DFT results

the reaction Ni(iPr-amd)* + H* → Ni* + HiPr-amd* on Ni-terminated δ-Ni2Si(100) (axes b < a < c), HiPr-amd: N,N'-diisopropylacetamidine, iPr-amd: N,N'-diisopropylacetamidinate by harmonic transition-state theory on RPBE//rev-vdW-DF2 (remark: the saddle is only one stage's, and another may be higher; DFT didn't follow the whole path) -> base-10 logarithm of the per-site forward rate constant in s⁻¹ at 200 °C and unit coverages 6.6, base-10 logarithm of the per-site forward rate constant in s⁻¹ at 300 °C and unit coverages 7.9, base-10 logarithm of the per-site forward rate constant in s⁻¹ at 400 °C and unit coverages 8.8, log10 of the reverse rate constant in s⁻¹ at 300 °C, per site at unit coverages 5.2
EtOH adsorbed on bare AlN(10-10), coverage 1.08 per nm², intact by RPBE-D3//r2SCAN+rVV10 (remark: not checked against measurements; at best metastable, as a reacted form is lower in r2SCAN+rVV10) -> energy of adsorption, negative when adsorption is favorable -1.51 eV
reaction Al(Me-amd)(CH3)2* → Al(CH3)2* + Me-amd* on Ni(111), Me-amd: N,N'-dimethylacetamidinate by optB88-vdW//rev-vdW-DF2 (remark: this method puts whole depositions too far uphill) -> reaction energy for separately adsorbed reactants and products 0.32 eV
HCl on the bare p(2×2)-reconstructed Ge(100) surface with buckled dimers, molecularly adsorbed at 0.78 per nm² by RPBE-D3//r2SCAN+rVV10 (remark: the same calculation in r2SCAN+rVV10 missed its lab check; at best metastable, as a reacted form is lower in r2SCAN+rVV10) -> energy of adsorption, negative when adsorption is favorable -0.25 eV
cubic GaAs, vacancy-H pair (V_Ga–H_i), charge -1, spin 1/2, about Cs symmetry, nucleus: As with 4 Ga at 2.45 to 2.49 Å, 4.16 Å from the atom with the most spin, mean of 2 alike by HSE06 (remark: probably depends on the cell's size; the isotropic part lacks core polarization; in a test radical the isotropic part was over 25% off the all-electron value) -> isotropic part of the ⁷⁵As hyperfine interaction 15.9 MHz, b(⁷⁵As) (anisotropic hf term, A∥ = a + 2b) 16.6 MHz
the reaction Si3H8* → SiH3SiHSiH3* + H* on Si-terminated TaSi2(10-12) by harmonic transition-state theory on rev-vdW-DF2 (remark: this method missed its lab check on barriers; the barrier may be too low, as DFT didn't follow the whole path; it probably has a faster way to split) -> lg(k_fwd/s⁻¹) at 200 °C 11.0, lg(k_fwd/s⁻¹) at 300 °C 11.5, lg(k_fwd/s⁻¹) at 400 °C 11.9, log10 of the probability of reaction per surface impingement from the gas at 300 °C 0.0
amorphous InGaZnO4, Zn atom (bonded to 4 O; 3.94 Å from the defect) at an O vacancy (charge +2; the missing O was bonded to 1 Ga and 2 Zn; nearest metals Zn at 2.3 Å, Zn at 3.0 Å, Ga at 3.4 Å, Zn at 3.5 Å and Ga at 3.6 Å) by r²SCAN (remark: not checked against measurements; a learned potential made the glass; includes a lasting rearrangement of the glass; without the cell's charged background, about 0.2 eV higher per unit of positive charge; with the core hole its sign may differ) -> initial-state contribution to the Zn 1s binding energy shift from the average over Zn atoms in the defect-free film 0.01 eV, defect-induced initial-state shift in the Zn 1s binding energy of the same atom -0.18 eV
decomposition of surface-bound NH2NH to surface-bound NHNH and hydrogen adatom on Mo(321) by rev-vdW-DF2 -> breaking N-H bond distance at the TS 1.35 angstrom, magnitude of the TS imaginary frequency with the slab atoms held fixed 1272 cm⁻¹, net adsorbate charge at the transition state from Bader analysis -0.80 e, zero-point energy contribution to the forward activation barrier -0.23 eV
breaking of the Si-N bond by OH⁻(aq) in SiN_x modeled as the cluster Si(NH2)3-NHSiH3, 3 added explicit waters, c(etchant) = 1 mol/L, along the associative path by LC-ωPBE-D3(BJ)/SMD//B3LYP-D4 (remark: this method missed its lab check; ωB97M-V's Si-N barriers are far below those from measured etch rates) -> ΔG‡ at 25 °C (maximum rise in G from the reactants or any prior minimum) 69.7 kJ/mol, per-bond log10 TST rate (rate in s⁻¹) for 1 M etchant at T = 25 °C 0.6
pristine wurtzite ZnO(10-10), surface Zn atom (bonded to 3 O, and to O of the adsorbate; 0.1 Å below the adsorbate-free surface's top heavy atom) beside the adsorbed product of the step MoO2Cl2 → MoO2Cl* + Cl*, at a coverage of 0.75/nm² by HSE06 ΔSCF on r2SCAN+rVV10 geometries (remark: its lab check passed, but had no case like this; its calibration, in a metal, may not carry over; the product may have lower forms) -> Zn 2p3/2 XPS binding energy referred to the vacuum level of the surface before adsorption and calibrated to a single measured peak 1026.37 eV
wurtzite GaN co-doped with Zn (4.17% of cation sites) and Ta (2.08% of cation sites), stress-free, Ga45Zn2TaN48 SQS supercell, one configuration, monodomain by r²SCAN (remark: not checked against measurements) -> stiffness matrix element C11 349 GPa, stiffness matrix element C12 132 GPa, stiffness matrix element C13 97 GPa, stiffness matrix element C33 380 GPa, stiffness matrix element C44 93 GPa
m-HfO2 (111) slab in vacuum (P21/c, 5 cation layers), 2×1 lateral cell, bare surfaces by r2SCAN+rVV10 (remark: not checked against measurements) -> ⟨q_Bader⟩ of cations in cation layer 1 (surface layer = 1, average of both faces) 2.62 e, ⟨q_Bader⟩ of cations in cation layer 2 (surface layer = 1, average of both faces) 2.65 e, ⟨q_Bader⟩ of cations in cation layer 3 (surface layer = 1, average of both faces) 2.65 e
Hf0.75Zr0.25O2 (Pca2₁), mechanically free, single Hf24Zr8O64 SQS, monodomain, long axis as 1, polarization as 3, sign of P taken from the fluorite reference by LDA (remark: not checked against measurements) -> piezoelectric constant e33 -1.54 C m⁻², piezoelectric constant e31 -1.25 C m⁻², piezoelectric constant e32 -1.44 C m⁻², piezoelectric constant e15 -0.17 C m⁻², piezoelectric constant e24 0.73 C m⁻²
amorphous HfF4, ligand transfer F* + Hacac → acac* + HF, which hands acac to a top Hf atom (originally bonded to 6 F), 1.39 nm² cell by rev-vdW-DF2//r2SCAN+rVV10 (remark: r2SCAN+rVV10 missed its lab check on barriers; a higher saddle may lie on the way; one site of one small amorphous model) -> E(TS) − E(adsorbed state) 0.77 eV, TS energy relative to separated reactants -0.73 eV, E_TS − E_products(ads) 0.14 eV, maximum energy climb along the path through desorption, from any state to a later one 0.88 eV
3C-SiC [F-43m], Rh on Si's site, in its lowest form at each charge by r²SCAN (remark: not checked against measurements) -> trace of the relaxation volume tensor for q = +1, E_F at the VBM 4.5 Å³, relaxation volume for q = +1, E_F at the CBM 4.0 Å³, dΔE_f/dε for (001) in-plane biaxial strain (positive in tension), q = +1, ε_F = 0 at the VBM -85 meV/%, first derivative of the defect formation energy with respect to tensile strain, [110] uniaxial stress, q = +1, Fermi level pinned at the top of the valence band -45 meV/%
reaction SiH2FI⁺(g) → SiH2I(g) + F⁺(g) by ωB97M-V//ωB97X-D3(BJ) (remark: not checked against measurements) -> dissociation energy at 0 K 14.18 eV
cyclo[CCHCHCHCH]* ⟶ CHCHCHCHC* on TiN(100) with mixed N/Ti termination by harmonic transition-state theory on RPBE//rev-vdW-DF2 -> lg(k_fwd/s⁻¹) at 200 °C -8.2, lg(k_fwd/s⁻¹) at 300 °C -4.5, lg(k_fwd/s⁻¹) at 400 °C -2.0, lg(k_rev/s⁻¹) at 300 °C 8.2
In-Ga-Zn oxide (amorphous, 5:1:6 metal atomic ratio), O atom (bonded to 2 In and 1 Zn; 2.52 Å from the defect) at an O vacancy (charge 0; the missing O was bonded to 3 In; nearest metals In at 1.3 Å, In at 2.2 Å, In at 3.0 Å, Zn at 3.3 Å and In at 3.3 Å) by LAK on r2SCAN geometries (remark: such values missed their lab check; a learned potential made the glass; includes a lasting rearrangement of the glass) -> ¹⁷O C_Q 4.71 MHz
O2 adsorbed on Ru(0001) precovered with 1.3 dmbd per nm², 1.59 nm² cell, dmbd: 2,3-dimethylbutadiene by rev-vdW-DF2 (remark: an adsorbed state may be short-lived) -> net QTAIM charge on the adsorbate -0.87 e, adsorption-induced work function shift Δφ 0.18 eV, highest harmonic vibrational frequency of the adsorbate 611 cm⁻¹
missing O atom near the interface of amorphous HfO2 with amorphous In3GaZn2O8, mixed Ga/In coordination (2 Ga, 2 In), 2.9 Å inside a-In3GaZn2O8 from interface 1 by HISS (remark: one site in one model; a metastable level in HSE06; the glass itself may hold the carrier; a charge may be bound only by the small cell; the same calculation in HSE06 missed its lab check) -> ε(+1/0) − E_VBM, a-In3GaZn2O8 2.92 eV
Si2N2O [Cmc21], vacancy of O, charge -1, spin 1/2, about C1 symmetry, nucleus: Si with 1 O at 1.64 Å and 3 N at 1.72 to 1.74 Å, 3.18 Å from the atom with the most spin by r2SCAN on HSE06 geometries (remark: the isotropic part lacks core polarization) -> ²⁹Si isotropic hyperfine coupling constant -64.9 MHz, silicon-29 dipolar hyperfine coupling constant (A∥ − A_iso)/2 -2.26 MHz
(3-aminopropyl)triethoxysilane adsorbed on Si(100)-(2×1), with one Cl on each dimer atom, molecularly adsorbed at 0.42 per nm² by rev-vdW-DF2//r2SCAN+rVV10 (remark: not checked against measurements) -> energy of adsorption, negative when adsorption is favorable -0.86 eV
α-Al2O3, C dopant on an Al site (C_Al), most stable geometry for each charge state by DD-r2SCAN (remark: not checked against measurements) -> transition level ε(+/0) measured from the VBM 5.60 eV, linear pressure coefficient of ε(+1/0) − E_VBM -14 meV/GPa, pressure coefficient of the (+1/0) transition level relative to the conduction band, as depth below the CBM 64 meV/GPa
bare RuAl(110), Cl atom (in Cl4Ta; bonded to Ta; one of 2 alike) of reacted TaCl5 (split into Cl4Ta (on Al and Ru) and Cl (on Al and Ru)), coverage 1.00 per nm² by r2SCAN ΔSCF on r2SCAN+rVV10 geometries (remark: its lab check passed, but had no case like this; other products may be lower) -> Cl 2p3/2 core-electron binding energy (CEBE) from E_F on a scale anchored to one measured line 198.60 eV
monoclinic Ga2O3, C-C pair (C_O–C_O), charge +2, at a 3-fold site of O, C1 symmetry, local vibrational mode: the only one, mainly a stretch of C-C by HSE06 at r2SCAN's lattice (remark: its lab check passed, but had no case like this) -> harmonic frequency 1981 cm⁻¹
interstitial Si in amorphous TaC, initially placed in the largest voids and relaxed, averaged over sites by r²SCAN (remark: not checked against measurements; a learned potential made the glass; the glass settled further at some sites) -> solution energy with respect to elemental bulk Si 0.21 eV
reactant complex of the gas-phase ligand exchange TiCpCl3 + Al(CH3)3 → Ti(CH3)CpCl2 + Al(CH3)2Cl, multiplicity: singlet by ωB97X-D3(BJ) -> Ti–Cl separation for the bond that undergoes scission in the reaction 2.27 angstrom, Ti-Cl Mayer bond order (bond broken by the reaction) 0.93, Al–C separation for the bond that undergoes scission in the reaction 1.97 angstrom, Al-C Mayer bond order (bond broken by the reaction) 1.04, separation of the titanium and carbon atoms between which the reaction forms a bond 4.20 angstrom, Mayer bond order for the titanium–carbon bond established in the course of the reaction 0.00
gaseous IrI3, name: iridium triiodide by ωB97M-V//ωB97X-D3(BJ) (remark: not checked against measurements; includes a large, rough spin-orbit shift; a ground state's spin is unsure) -> vertical ionization energy 8.40 eV
anatase polymorph of TiO2 with 2 La and 1 Mo incorporated substitutionally at Ti sites for every 8 formula units, most stable of the configurations tested, unstressed by GGA-PBEsol (remark: the same calculation in r2SCAN+rVV10 missed its lab check; the rutile cell is partly reconstructed; the anatase cell is probably only metastable; the anatase cell is partly reconstructed; these methods wrongly put other TiO2 phases below rutile) -> energy relative to rutile -133.7 meV per formula unit
Cl–Zr pair (neutral atoms, isolated), μ < 0 if Zr is δ−, lowest-energy electronic solution found by scalar-relativistic r2SCAN -> dipole moment with the atoms 1.2 Å apart -0.69 D, dipole moment with the atoms 1.3 Å apart -0.19 D, dipole moment with the atoms 1.4 Å apart 0.10 D, dipole moment with the atoms 1.5 Å apart 0.40 D, dipole moment with the atoms 1.6 Å apart 0.49 D, dipole moment with the atoms 1.8 Å apart 0.51 D
O-substituted wurtzite Al0.75Sc0.25N (anion-site fraction 6.25%) with compensating cation vacancies (cation-site fraction 2.08%), (0001) film, equibiaxial strain 0%, one SQS realization, cell contents Al35Sc12N45O3 by r²SCAN (remark: the same calculation in r2SCAN+rVV10 missed its lab check) -> high-frequency relative permittivity ε_∞ perpendicular to c 4.64, ion-clamped dielectric constant parallel to c 4.80
pristine C54-TiSi2(001), full inhibitor layer of ethanol (bound by EtOH → C2H5O* + H*), surface cell area 1.57 nm², 5.1 molecules nm⁻² by r2SCAN+rVV10 (remark: the slab has a lower form) -> Φ 3.39 eV